compound  system  theory  remark  result
C on Ga's site with added H near the interface of Al2O3 on GaN(0001)  Al2O3/GaN interface 1, gallium-polar (0001) orientation of the GaN, 1.3 Å into the GaN  HSE  one site in one model; a metastable level; the passivant doesn't stay bonded at the defect; this method missed its lab check  Fermi level position above the GaN VBM where the stable charge state changes between +1 and 0 1.18 eV
Si3N4/GaN(1-100) interface with a nearby nitrogen vacancy  depth 1.6 Å in GaN from interface 2, 4 Ga nearest neighbours  TASK  one site in one model; one charge is only metastable; the same calculation in HSE06 missed its lab check  Fermi level position above the GaN VBM where the stable charge state changes between -1 and -2 3.85 eV
a Ga vacancy near the interface of Al2SiO5 on GaN(0001)  3.5 Å into the GaN from interface 1, the Ga face, (0001), of GaN against Al2SiO5, at a site bonded to 4 N  HSE  one site in one model; a metastable level; includes a wider rearrangement of the stack; this method missed its lab check  Fermi level position above the GaN VBM where the stable charge state changes between +1 and 0 2.31 eV; trap level (+1/0) below EC of GaN 0.90 eV; +1/0 trap level above the valence band edge of amorphous Al2SiO5 3.10 eV; separation between the amorphous Al2SiO5 conduction-band edge and the +1/0 trap level, EC − Et 2.62 eV
N on O's site near the interface of SiO2 on the polar faces of GaN  1.2 Å into the amorphous SiO2 from interface 2, the N face, (000-1), of GaN against SiO2, at a site bonded to 2 Si  TASK  one site in one model; includes a wider rearrangement of the stack; not converged with the cell's size; the same calculation in HSE06 missed its lab check  Fermi level position above the GaN VBM where the stable charge state changes between +2 and +1 0.03 eV; Fermi level position above the GaN VBM where the stable charge state changes between +1 and -1 1.53 eV
H interstitial near the interface of pseudomorphic Al0.5Ga0.5N with GaN(0001)  6.3 Å into Al0.5Ga0.5N from interface 1, Ga-face (0001) GaN against Al0.5Ga0.5N, bonded to 1 Ga + 1 N at charge +1 and to 2 Al + 1 Ga at charge -1  TASK  one site in one model; one charge is only metastable; the H stays a proton, with its electrons on the stack's own atoms; the same calculation in HSE06 missed its lab check  Fermi level position above the GaN VBM where the stable charge state changes between +1 and 0 3.50 eV
V_Ga near the interface of HfO2 with the (0001) face of GaN  in GaN, 6.1 Å from interface 1 (GaN (0001), Ga face, against HfO2), 4 N neighbours  HISS  one site in one model; a metastable level in HSE06; the same calculation in HSE06 missed its lab check  Fermi level position above the GaN VBM where the stable charge state changes between -1 and -2 2.22 eV
C at the N site near the interface of pseudomorphic Al0.25Ga0.75N on a GaN(0001) substrate  3.6 Å into the Al0.25Ga0.75N from interface 1, the Ga face, (0001), of GaN against Al0.25Ga0.75N  HSE  one site in one model; this method missed its lab check  Fermi level position above the GaN VBM where the stable charge state changes between +1 and 0 0.18 eV; Fermi level position above the GaN VBM where the stable charge state changes between 0 and -1 0.88 eV